When the reaction CO2* → CO* + O* on Co/Si-terminated CoSi2(110) is calculated with harmonic transition-state theory on r²SCAN+rVV10//rev-vdW-DF2 (remark: the same calculation in rev-vdW-DF2 missed its lab check on barriers), the log₁₀ of the forward rate constant k$_{f}$ (s⁻¹) at 200 °C is 7.8, the log₁₀ of the forward rate constant k$_{f}$ (s⁻¹) at 300 °C is 8.9, the log₁₀ of the forward rate constant k$_{f}$ (s⁻¹) at 400 °C is 9.7, the log10 of the reverse reaction rate per site in s⁻¹ at unit coverages and 300 °C is -5.6 and the log10 of the reactive sticking coefficient at 300 °C is -0.1.

We ran HSE06 on a Zr atom (bonded to 5 O at 1.98 to 2.16 Å; 0.9 Å into the amorphous ZrO2 from the interface) in a stack of a-ZrO$_{2}$/a-SiO$_{2}$ stack (remark: one small model of the interface) and found that its IAO partial charge on Zr in the ground state is 1.66 e.

When the reaction AlEt3 → AlEt2* + Et* (AlEt3 = triethylaluminium) at a full inhibitor layer of butanethiol (bound by BuSH → C4H9S* + ½ H2; 5.9 per nm²) on bare molybdenum(110) (simulation cell cross-section 1.54 nm²) is calculated with rev-vdW-DF2//r²SCAN+rVV10 (remark: not checked against measurements; a higher saddle may lie on the way; an unconfirmed saddle; the inhibitors move aside, over an unknown barrier), the transition-state energy relative to the separated reactants is 2.88 eV, the transition-state energy relative to the adsorbed state is 3.37 eV and the shift of the transition-state energy by the inhibitor, inhibited less uninhibited surface, each at its best site is 5.04 eV.

When GaAs (F-43m) with O on 3.12% of the As sites (6.9×10²⁰ cm⁻³) (periodic array of neutral dopants, at the undoped r2SCAN lattice, no spin-orbit coupling) is calculated with HSE06 on r²SCAN geometries (remark: not checked against measurements; its carriers are neither clearly free nor bound), the energy of the L-point electron valley measured from the conduction-band edge, without doping is 0.411 eV.

We ran r²SCAN+rVV10 on the reaction AsH3(g) → AsH2* + H* (dissociative adsorption) at neighbouring atoms of two dimers in one row (bare Si and bare Si) on adsorbate-free Si(001)-(2×1) (periodic surface cell, 2.36 nm²) (remark: a state with two lone dangling bonds may have a lower, spin-polarized form) and found that its change in the product's energy relative to the separated reactants on including ZPE is 0.07 eV.

We ran r²SCAN on a Si dangling bond (backed by two Ge and one O) with As in place of the Si near the interface of HfO2/SiO2 on Si0.75Ge0.25(001) strained to Si (0.4 Å into the Si0.75Ge0.25 from interface 4, the lower (001) face of Si0.75Ge0.25 against SiO2) (remark: one site in one model; not checked against measurements) and found that its passivation reaction energy (negative if exothermic) exchanging atoms with grey As and Si (Fermi level at mid-gap of Si0.75Ge0.25) is -0.08 eV.

When SrTiO$_{3}$ (perovskite, 8 f.u. cell, 1 La in place of Sr, 1 Al in place of Ti) (one SQS realization, zero-stress geometry, s.g. P1, a ≤ b ≤ c in pseudocubic notation) is calculated with PBEsol (remark: the same calculation in r2SCAN+rVV10 missed its lab check; the cell is polar, so this may be a frozen ferroelectric's response; omits the quantum motion that keeps real SrTiO3 non-polar), the soft TO mode frequency for E ∥ a is 63 1/cm, the frequency of the b-polarised soft phonon is 51 1/cm, the c-axis soft-mode frequency is 51 1/cm, the fraction of the a-axis ionic permittivity due to the soft mode is 0.64, the b-axis soft-mode contribution normalized to the b-axis ionic dielectric constant is 0.12 and the Δε$_{soft}$/ε$_{ion}$ along c is 0.14.

We ran PBEsol ΔSCF on r²SCAN+rVV10 geometries on a C atom (bonded to 2 H and 2 C) of intact adsorbed EtCOOH on SiO$_{2}$ (amorphous, dried, strained and exposed Si, free OH: 1.4/nm²) (at a coverage of 0.69/nm²) (remark: its lab check passed, but had no case like this; one small patch, and a learned potential made the glass; the surface is metastable, as it has a lower form; at best metastable, as a reacted form is lower) and found that its C 1s core-electron binding energy (CEBE) from the adsorbate-free substrate's vacuum level on a scale anchored to one measured line is 292.00 eV.

When an MFM capacitor at 0 V (ferroelectric: Pca21 Hf$_{0.5}$Zr$_{0.5}$O$_{2}$ (111), both electrodes: Pt (111)) (6 cation planes thick, ordered alloy, fcc Pt strained to fit the film, abrupt single-domain model, polarization counted from cubic fluorite, polarized from bottom to top, with one O vacancy in the outermost layer at the top interface, one per 45 Å², neutral cell, planes counted from the interface that the polarization points away from) is calculated with r²SCAN+rVV10 (remark: not checked against measurements; an electrode reconstructed), the N(E$_{F}$) in cation plane 1 is 0.033 per eV per cation, the N(E$_{F}$) in cation plane 2 is 0.0021 per eV per cation, the N(E$_{F}$) in cation plane 3 is 0.00012 per eV per cation, the N(E$_{F}$) in cation plane 4 is 0.00015 per eV per cation, the N(E$_{F}$) in cation plane 5 is 0.0029 per eV per cation and the N(E$_{F}$) in cation plane 6 is 0.054 per eV per cation.

We ran PBEsol (partly with r²SCAN force constants) + T-matrix and Boltzmann transport on F on C's site in C [Fd-3m] (neutral, 1 unpaired electron, 1e20 defects/cm³) (remark: the same calculation in r2SCAN missed its lab check; leaves out scattering by the defect's spin or reorientation; from a small supercell, whose images affect the defect strongly) and found that its lattice contribution to the thermal conductivity at 200 K is 1210 W/mK, its lattice contribution to the thermal conductivity at 400 K is 502 W/mK and its lattice contribution to the thermal conductivity at 600 K is 418 W/mK.

We ran optB88-vdW//rev-vdW-DF2 on SiCl* + * → Cl* + Si* on Rh(111), with * a surface site (remark: the same calculation in rev-vdW-DF2 missed its lab check) and found that its energy barrier for the surface reaction from the adsorbed initial state is 0.76 eV.

We ran RPBE//r²SCAN+rVV10 on the reaction PH3(g) → PH2* + H* (dissociative adsorption; PH2 goes to the Si atom and H to the Sn atom) at the two atoms of one dimer (bare Si and bare Sn) on clean Si(001)-2×1 (2.36 nm² cell) (remark: r2SCAN+rVV10 missed its lab check on barriers) and found that its forward reaction barrier from the adsorbed state is 1.11 eV, its transition-state energy relative to the separated reactants is 0.31 eV and its reverse activation barrier E$_{a}$(rev) is 1.19 eV.

When SiCl$_{2}$ adsorbed on Si-terminated IrSi(011) (axes b < a < c) is calculated with optB88-vdW//rev-vdW-DF2 (remark: the same calculation in rev-vdW-DF2 missed its lab check; some starts fell apart, so it may be short-lived), the adsorption energy, with more negative values meaning stronger binding is -2.96 eV and the formation energy referenced to gas-phase HCl, SiH$_{4}$ and H$_{2}$ is -3.22 eV.

We ran LAK on r²SCAN geometries on an O atom (bonded to 2 In and 2 Zn; 3.26 Å from the defect) at an O vacancy holding one H (charge -1; as H on metal; the missing O was bonded to 3 In and 1 Zn; nearest metals In at 1.8 Å, In at 2.0 Å, Zn at 2.1 Å, In at 3.2 Å and In at 3.4 Å) in amorphous In-Zn oxide (In:Zn = 2:1) (remark: such values missed their lab check; a learned potential made the glass; it may ionize in a larger cell; metals trap two of the electrons, and in HSE06 such forms are almost never as stable as charge +1; includes a lasting rearrangement of the glass) and found that its ¹⁷O quadrupole coupling C_Q (eQV_zz/h) is 1.84 MHz.

We ran optB88-vdW//rev-vdW-DF2 on CH$_{3}$Cl adsorbed on Si-terminated PtSi(011) (axes b < a < c) (remark: the same calculation in rev-vdW-DF2 missed its lab check on binding energies) and found that its harmonic-oscillator adsorption free energy at 10 Pa, 200 °C is 0.68 eV, its harmonic-oscillator adsorption free energy at 10 Pa, 300 °C is 0.89 eV and its harmonic-oscillator adsorption free energy at 10 Pa, 400 °C is 1.09 eV.

When the reaction O-H* + AlMe2(OiPr) → O-AlMe(OiPr)* + CH4 (AlMe2(OiPr) = isopropoxodimethylaluminium) at a full inhibitor layer of aniline (bound by aniline + OH* → C6H6N* + H2O; 4.5 per nm²) on a-Al$_{2}$O$_{3}$ with a surface OH coverage of 7.2 per nm² (simulation cell cross-section 1.11 nm²) is calculated with r²SCAN+rVV10 (remark: one patch of a glass that a learned potential made; the slab has a lower form), the reacting H···C separation at the transition state is 1.41 Å, the reacting Al···O separation at the transition state is 2.96 Å, the reacting O···H separation at the transition state is 1.21 Å and the reacting Al···C separation at the transition state is 2.04 Å.

When gaseous Nb(SH)2⁺ (triplet, cation of: bis(sulfanyl)niobium) is calculated with ωB97X-D3(BJ), the center-to-ligand Nb-S separation is 2.257 Å and the angle subtended at Nb by two S atoms is 105 deg.

When nitrogen-doped t-HfO$_{2}$ (P42/nmc), anion-site dopant fraction 9.38%, compensating oxygen-vacancy fraction 4.69% of O sites (variable-cell relaxation to zero stress, Hf$_{32}$O$_{55}$N$_{6}$ supercell) is calculated with r²SCAN+rVV10, the density (ρ) is 10.597 g cm⁻³.

When Sb on Al's site in YAl3N4 [Cm] (an ordered alloy, on the 2a site with 4 N neighbours at a mean 1.96 Å, in the growth that favours it most, with chemical potentials relative to the elements of 0 eV for Sb and -2.23 eV for Al) is calculated with r²SCAN with HSE06 band edges (remark: a lower state may be missing; the host itself is unstable; the chemical potentials are unsure; not checked against measurements), the defect formation energy at the valence band maximum (q = -3) is 12.37 eV.

We ran DD-r²SCAN on Br substituting for O in m-HfO$_{2}$ (O site with 3 Hf ligands, mean bond length 2.08 Å, net spin moment 0 μB when the charge is +1 and 1 μB when it is 0) (remark: the host also self-traps holes; such values missed their lab check) and found that its free-to-bound emission linewidth at 0 K (hole capture in charge state 0) is 0.53 eV.

We ran transition-state theory on r²SCAN+rVV10 on the reaction [C2H3O2]* + Ta(NMe2)5 → NMe2* + [C2H3O2]Ta(NMe2)4* (Ta(NMe2)5 = pentakis(dimethylamido)tantalum) at a full inhibitor layer of acetic acid (bound by AcOH → C2H3O2* + ½ H2; 6.7 per nm²), less one molecule per cell, on bare copper(111) (1.48 nm² surface unit cell, gas-phase pressure of 10 Pa) (remark: not checked against measurements; a product has no bond to the surface, and might desorb; a surface atom is drawn up, over an unknown barrier; from a constrained structure, not a true saddle; the constraint may raise the top; the product can fall back, so it assumes a further step that takes 1 s; with estimated vibrations) and found that its log10(net TOF / s⁻¹) at 150 °C, without competing reactions is -13.2, its log10(net TOF / s⁻¹) at 250 °C, without competing reactions is -11.0 and its log10(net TOF / s⁻¹) at 350 °C, without competing reactions is -10.5.

When an N atom (bonded to 2 C and Hf, and to Ir of the surface; one of 2 alike) of intact adsorbed Hf(NMe2)4 on 0.25 ML O(fcc)/Ir(111)-(2×2) (at a coverage of 0.98/nm²) is calculated with r²SCAN ΔSCF on r²SCAN+rVV10 geometries (remark: its lab check passed, but had no case like this), the N 1s core-electron binding energy (CEBE) from E$_{F}$ on a scale anchored to one measured line is 397.75 eV.

When interstitial C in Re2Al [I4/mmm] is calculated with PBEsol (remark: not checked against measurements), the relative formation energy of C (most stable site = 0) under extreme Re-rich conditions, at which a native defect forms at no energy cost is 0.00 eV, the relative formation energy of C (most stable site = 0) under extreme Al-rich conditions, at which a native defect forms at no energy cost is 0.00 eV and the relative formation energy of C (most stable site = 0) at chemical potentials midway between the two limits is 0.00 eV.

We ran ωB97M-V//ωB97X-D3(BJ) on the gas-phase dissociative ionization e⁻ + WO(NH2) → W(NH2)⁺ + O + 2 e⁻ (remark: not checked against measurements) and found that its thermodynamic threshold (T = 0 K) is 14.16 eV.